When tungsten diffusion in the Ru lattice is calculated with RPBE (remark: the same calculation in r2SCAN missed its lab check), the relative energy of substitutional W, referenced to the most stable W state there is 0.00 eV and the energy of the W_Ru–V_Ru pair relative to the most stable W state there is 2.64 eV.